DFT results

[optB88-vdW//r2SCAN+rVV10] bare TiN(100), reaction [C4H7O]* + MoF6 → F* + [C4H7O]MoF5* at a full inhibitor layer of butanal (bound by butanal → C4H7O* + ½ H2; 5.6 per nm²), 1.78 nm² cell (remark: not checked against measurements; its electronic state is in doubt; other bonds change too): reaction energy (from the separated reactants to the adsorbed products) = -2.27 eV
[optB88-vdW//rev-vdW-DF2] the reaction MoO2Br* → MoOBr* + O* on Mo(321) (remark: this method puts whole depositions too far uphill): reaction energy (each species adsorbed separately) = -0.36 eV
[PBE0-D3(BJ) on r2SCAN+rVV10 geometries] a-SiCN:H with 39 at.% H (modeled as Si36N22C28H54), reaction Si-N + HBr → Si-Br + H-N of one molecule with one Si-N bond, single reaction site chosen for low E_product, 1.79 Å bond, first shell of attacked Si: 4 N, of leaving N: 3 Si, θ at N = 112° and 127° relative to the bond (remark: the same calculation in r2SCAN+rVV10 missed its lab check on reaction energies; the glass is a bond-switching model): reaction energy (from the free gas and the empty glass, negative if favourable) = -1.72 eV
[rev-vdW-DF2] the reaction CHCH2OH* → CCH2OH* + H* on Co(0001) (remark: not checked against measurements): reaction energy (each species adsorbed separately) = -0.35 eV
[optB88-vdW//rev-vdW-DF2] surface reaction CNH_ads → NH_ads + C_ads at the Si-terminated (110) surface of Mo5Si3 (remark: not checked against measurements): reaction energy (each species adsorbed separately) = -0.58 eV
[r2SCAN+rVV10//rev-vdW-DF2] the reaction SiCl(CH3)3* → Si(CH3)3* + Cl* on Ru(0001) (remark: not checked against measurements): reaction energy (each species adsorbed separately) = -1.47 eV
[r2SCAN+rVV10] bare platinum(111), reaction SiMe3(NMe2) → C5H14NSi* + H* (by C-H scission; SiMe3(NMe2) = (dimethylamino)trimethylsilane), lateral cell area: 1.07 nm² (remark: not checked against measurements; its electronic state is in doubt): reaction energy (from the separated reactants to the adsorbed products) = -1.91 eV
[optB88-vdW//rev-vdW-DF2] Al(acac)I2* → Al(acac)I* + I* on the Al/Ni-terminated NiAl(110) surface, acac: acetylacetonate (remark: this method puts whole depositions too far uphill): reaction energy (each species adsorbed separately) = -0.93 eV
[optB88-vdW//rev-vdW-DF2] reaction Mo((CH3)3CN)2(N(CH3)2)2* → Mo((CH3)3CN)2(CH3NCH2)(N(CH3)2)* + H* on Si-terminated Mo3Si(110) (remark: this method puts whole depositions too far uphill): reaction energy (each species adsorbed separately) = 0.35 eV
[rev-vdW-DF2] reaction Ta((CH3)3CN)(N(CH3)2)* → Ta((CH3)3CN)* + N(CH3)2* on Si-terminated TaSi2(10-12) (remark: this method puts whole depositions too far uphill): reaction energy (each species adsorbed separately) = 0.38 eV
[RPBE//rev-vdW-DF2] the reaction Al(dmap)I2* → AlI2* + dmap* on Al-terminated θ-CuAl2(001), dmap: 1-dimethylamino-2-propoxide (remark: this method puts whole depositions too far uphill): reaction energy (each species adsorbed separately) = 0.12 eV
[r2SCAN+rVV10//rev-vdW-DF2] the reaction H2* + Cl* → HCl* + H* on Si-terminated PtSi(011) (axes b < a < c) (remark: not checked against measurements): reaction energy (each species adsorbed separately) = 0.70 eV
[RPBE//r2SCAN+rVV10] clean Si(001)-(2×1) apart from the reaction site, reaction GeH2* → Ge* + H2(g) (elimination from an adsorbed fragment; the group's H leaves with one of its own H atoms) bridging the two atoms of one dimer (Si and Si), 2.36 nm² slab cell (remark: not checked against measurements): reaction energy (to the separated products) = 0.56 eV
[HSE06-D3(BJ)//r2SCAN+rVV10] non-crystalline HfO2 with 6.7 surface OH groups per square nanometer, reaction O-H* + Ru(dmpd)2 → O-Ru(dmpd)* + Hdmpd (Ru(dmpd)2 = bis(2,4-dimethylpentadienyl)ruthenium), lateral cell area: 1.19 nm² (remark: not checked against measurements; one patch of a glass that a learned potential made): reaction energy (from the separated reactants to the adsorbed products) = -0.42 eV, reaction energy (from the separated reactants to the separated products) = 0.12 eV, desorption energy of the gaseous product = 0.55 eV
[r2SCAN+rVV10] non-crystalline SiO2 with 4.1 surface OH groups per square nanometer, reaction [C4H12NSi]* + Ru(chd)(CO)3 → [C4H12NSi]Ru(chd)(CO)2* + CO (Ru(chd)(CO)3 = tricarbonyl(1,3-cyclohexadiene)ruthenium) at a full inhibitor layer of bis(dimethylamino)dimethylsilane (bound by SiMe2(NMe2)2 + H* → SiC4H12N* + C2H7N; 2.1 per nm²), lateral cell area: 1.45 nm² (remark: not checked against measurements; one patch of a glass that a learned potential made; the separated products may be too high; the slab has a lower form): reaction energy (from the separated reactants to the separated products) = 0.73 eV
[r2SCAN+rVV10//rev-vdW-DF2] the reaction SiH3SiH* → SiH3* + SiH* on Ni/Si-terminated NiSi(111) (remark: not checked against measurements): reaction energy (each species adsorbed separately) = -1.26 eV
[rev-vdW-DF2] Cu–H bond cleavage in adsorbed CuH on Cu(111), leaving Cu* and H* (remark: this method puts whole depositions too far uphill): reaction energy (each species adsorbed separately) = -0.23 eV
[RPBE//rev-vdW-DF2] H loss from cyclo[C(CHCH2)CHCHCHCH]* to the surface, giving cyclo[C(CHCH)CHCHCHCH]* + H*, on Rh(111) (remark: not checked against measurements): reaction energy (each species adsorbed separately) = 0.12 eV
[rev-vdW-DF2] TiF2(ads) → TiF(ads) + F(ads) on C54-TiSi2(131) (Si/Ti termination, a < b < c) (remark: this method puts whole depositions too far uphill): reaction energy (each species adsorbed separately) = 0.96 eV
[r2SCAN+rVV10//rev-vdW-DF2] Ir(CH2CHCH2)(CO)2* → Ir(CH2CHCH2)(CO)* + CO* on Ir(211) (remark: this method puts whole depositions too far uphill): reaction energy (each species adsorbed separately) = -0.71 eV
[HSE06-D3(BJ)//r2SCAN+rVV10] Si(001)-(2×1) with H on the surrounding sites and one Sn atom in the nearest non-bonded equivalent top-layer site, reaction Cl* + H* → HCl(g) (recombinative desorption) at neighbouring atoms of two dimers in one row (Si-Cl and Si-H), 2.36 nm² slab cell (remark: not checked against measurements): reaction energy (to the separated products) = 3.17 eV
[r2SCAN+rVV10] clean GaN(0001) surface with gallium adatoms in a (2×2) arrangement, reaction Al(CH3)3(g) → Al(CH3)2* + CH3* (dissociative adsorption; Al(CH3)2 goes to the Ga rest atom and CH3 to the Ga adatom) at an adatom and the nearest rest atom (bare Ga and bare Ga), 1.05 nm² slab cell (remark: not checked against measurements): reaction energy (from the separated reactants to the product) = -2.04 eV
[RPBE//r2SCAN+rVV10] (110) surface of niobium carrying 7.3 F per nm² on the terrace, etch step *NbF3 + *F → NbF4(g) (the Nb is an adatom, and takes F from the terrace), lateral cell area of 1.23 nm² (remark: not checked against measurements): reaction energy (to the adsorbed products, before desorption) = -0.06 eV, reaction energy (to the adsorbed product in its lowest form found) = -0.38 eV
[ωB97M-V//r2SCAN+rVV10] AlN(10-10), with one NH2 on each top Al and one H on each top N, reaction N-AlMe(OiPr)* + H → N-AlMe(OCMe2)* + H2 (hydrogen abstraction by a radical; following N-H* + AlMe2(OiPr) → N-AlMe(OiPr)* + CH4; the grafted Al is bonded to one N and one NH2 of the surface), 0.93 nm² cell (remark: not checked against measurements): reaction energy (from the separated reactants to the separated products) = -0.45 eV, reaction energy (from the separated reactants to the adsorbed products, before desorption) = -0.52 eV, desorption energy of the gaseous product = 0.08 eV